At the DFT (r2SCAN) level, TiAlPt10P2 (space group I4/mmm, no. 139) shows a D_calc of 16.40 g/cm^3, an avg. NN distance rNN of 2.540 Å, a cell parameter a of 5.559 Å, a lattice constant c of 13.68 Å, an average bond length from Ti to its 12 closest atoms of 2.777 Å and an average bond length from Al to its 12 closest atoms of 2.784 Å. At the DFT (r2SCAN) level, LiMgLa2Rh2Si4 (space group C222, no. 21) shows a D_calc of 5.660 g/cm^3, an avg. NN distance rNN of 2.618 Å, a cell parameter a of 5.950 Å, a length of lattice vector b of 10.39 Å, a lattice constant c of 5.955 Å and an average bond length from Mg to its 4 closest atoms of 2.565 Å. According to DFT (r2SCAN), Co4Ni2Al9 (space group R3, no. 146) has a D_calc of 4.932 g/cm^3, an avg. NN distance rNN of 2.406 Å, a cell parameter a of 6.907 Å, a lattice constant c of 14.57 Å, an average bond length from Co to its 11 closest atoms of 2.515 Å and an average bond length from Ni to its 11 closest atoms of 2.529 Å. According to DFT (r2SCAN), Mg4Ru2AlIn (space group C2/m, no. 12) has a D_calc of 4.984 g/cm^3, an avg. NN distance rNN of 2.656 Å, a cell parameter a of 18.68 Å, a length of lattice vector b of 4.434 Å, a lattice constant c of 7.813 Å and a lattice angle β of the conventional cell of 114.7 deg. At the r²SCAN+D3(BJ) level, Hf2TaSe6 (space group R-3) shows a D_calc of 7.822 g/cm^3, an avg. NN distance rNN of 2.616 Å, a cell parameter a of 6.318 Å, a lattice constant c of 18.64 Å and an average bond length from Hf to its 6 closest atoms of 2.654 Å. At the DFT (r2SCAN) level, KLaHf2O6 (space group C2/m, no. 12) shows a D_calc of 5.601 g/cm^3, an avg. NN distance rNN of 2.090 Å, a cell parameter a of 11.81 Å, a length of lattice vector b of 5.687 Å, a lattice constant c of 6.032 Å and a lattice angle β of the conventional cell of 112.6 deg. According to DFT (r2SCAN), Ta2V2Si4As3P (space group I4mm) has a D_calc of 7.706 g/cm^3, an avg. NN distance rNN of 2.545 Å, a cell parameter a of 4.851 Å, a lattice constant c of 15.24 Å, an average bond length from As to its 9 closest atoms of 2.784 Å and an average bond length from P to its 9 closest atoms of 2.778 Å. According to DFT (r2SCAN), Cr12GaSn2 (space group I4/m) has a D_calc of 8.184 g/cm^3, an avg. NN distance rNN of 2.457 Å, a cell parameter a of 6.535 Å, a lattice constant c of 8.847 Å, an average bond length from Sn to its 14 closest atoms of 2.750 Å and an average bond length from Ga to its 14 closest atoms of 2.711 Å. At the DFT (PBEsol) level, Fe10SnSi (space group C2/m, no. 12) shows a D_calc of 8.469 g/cm^3, an avg. NN distance rNN of 2.414 Å, a cell parameter a of 7.897 Å, a length of lattice vector b of 5.957 Å, a lattice constant c of 6.193 Å and a lattice angle β of the conventional cell of 108.4 deg. At the DFT (PBEsol) level, TiSb3P (space group Pm, no. 6) shows a D_calc of 6.333 g/cm^3, an avg. NN distance rNN of 2.631 Å, a cell parameter a of 6.095 Å, a length of lattice vector b of 3.227 Å, a lattice constant c of 6.421 Å and a lattice angle β of the conventional cell of 112.8 deg. According to r²SCAN+rVV10, Nb2Sn2TeS5Se2 (space group Cm) has a D_calc of 4.950 g/cm^3, an avg. NN distance rNN of 2.515 Å, a cell parameter a of 12.10 Å, a length of lattice vector b of 7.246 Å, a lattice constant c of 8.947 Å and a lattice angle β of the conventional cell of 132.0 deg. According to DFT (r2SCAN), HfTi3Zr8N4 (space group C2/m, no. 12) has a D_calc of 6.675 g/cm^3, an avg. NN distance rNN of 2.160 Å, a cell parameter a of 10.83 Å, a length of lattice vector b of 9.940 Å, a lattice constant c of 5.331 Å and a lattice angle β of the conventional cell of 106.1 deg. At the DFT (PBEsol) level, Fe2PdMn5Co (space group Cm, no. 8) (remark: doubtful) shows a D_calc of 9.177 g/cm^3, an avg. NN distance rNN of 2.421 Å, a cell parameter a of 7.922 Å, a length of lattice vector b of 3.522 Å, a lattice constant c of 7.566 Å and a lattice angle β of the conventional cell of 108.9 deg. Experiment gives TaGe2 (P6222) a density of 11.392 g/cm³ (CrSi2 type, X-ray density) and a = 4.95, c = 6.74 Å (hexagonal). At the DFT (r2SCAN) level, CrSi2-type TaGe2 shows a D_calc of 11.26 g/cm^3, an avg. NN distance rNN of 2.660 Å, a cell parameter a of 4.972 Å, a lattice constant c of 6.743 Å and an average bond length from Ta to its 10 closest atoms of 2.792 Å. At the DFT (r2SCAN) level, Mg2Cd2Hg4Te7Se (space group I4mm, no. 107) shows a D_calc of 7.709 g/cm^3, an avg. NN distance rNN of 2.933 Å, a cell parameter a of 5.946 Å, a lattice constant c of 24.95 Å, an average bond length from Te to its 6 closest atoms of 3.036 Å and an average bond length from Se to its 6 closest atoms of 2.952 Å. At the DFT (r2SCAN) level, IrNiPd4 (space group Amm2, no. 38) shows a D_calc of 13.01 g/cm^3, an avg. NN distance rNN of 2.674 Å, a cell parameter a of 4.518 Å, a length of lattice vector b of 2.718 Å, a lattice constant c of 14.06 Å and an average bond length from Ni to its 12 closest atoms of 2.711 Å. At the hybrid DFT (HSE06) level, CuAgCd4Ga2Se8 (space group Pm) shows a D_calc of 5.498 g/cm^3, an avg. NN distance rNN of 2.494 Å, a cell parameter a of 6.885 Å, a length of lattice vector b of 8.424 Å, a lattice constant c of 7.250 Å and a lattice angle β of the conventional cell of 90.15 deg. At the hybrid DFT (HSE06) level, Au4In4TeSe7 (space group Pm, no. 6) shows a D_calc of 6.569 g/cm^3, an avg. NN distance rNN of 2.489 Å, a cell parameter a of 8.047 Å, a length of lattice vector b of 8.396 Å, a lattice constant c of 8.141 Å and a lattice angle β of the conventional cell of 117.6 deg. According to DFT (r2SCAN), SrCaSe3S (space group Aem2) has a D_calc of 4.337 g/cm^3, an avg. NN distance rNN of 2.585 Å, a cell parameter a of 7.709 Å, a length of lattice vector b of 8.879 Å, a lattice constant c of 8.875 Å and a mean nearest-neighbour distance of Se of 2.349 Å. According to DFT (PBEsol), MnSnPb (space group Ima2, no. 46) has a D_calc of 10.32 g/cm^3, an avg. NN distance rNN of 2.796 Å, a cell parameter a of 5.457 Å, a length of lattice vector b of 6.708 Å, a lattice constant c of 6.696 Å and an average bond length from Sn to its 15 closest atoms of 3.270 Å. At the DFT (r2SCAN) level, Ag3AuAl4O8 (space group Imm2, no. 44) shows a D_calc of 7.117 g/cm^3, an avg. NN distance rNN of 1.958 Å, a cell parameter a of 2.885 Å, a length of lattice vector b of 24.50 Å, a lattice constant c of 4.994 Å and an average bond length from Ag to its 2 closest atoms of 2.120 Å. According to hybrid DFT (HSE06), BaAu2SnSeS3 (space group P1, no. 1) has a D_calc of 6.101 g/cm^3, an avg. NN distance rNN of 2.467 Å, a cell parameter a of 6.655 Å, a length of lattice vector b of 6.687 Å, a lattice constant c of 6.615 Å and an average bond length from S to its 2 closest atoms of 2.373 Å. According to DFT (r2SCAN), Ti3NbNi4 (space group I4mm, no. 107) has a D_calc of 7.198 g/cm^3, an avg. NN distance rNN of 2.514 Å, a cell parameter a of 4.355 Å, a lattice constant c of 11.47 Å, an average bond length from Ti to its 14 closest atoms of 2.820 Å and an average bond length from Nb to its 14 closest atoms of 2.824 Å. According to hybrid DFT (HSE06), Na2Li2ZrS3O (space group Cm, no. 8) has a D_calc of 2.727 g/cm^3, an avg. NN distance rNN of 2.275 Å, a cell parameter a of 13.16 Å, a length of lattice vector b of 3.617 Å, a lattice constant c of 7.950 Å and a lattice angle β of the conventional cell of 122.1 deg.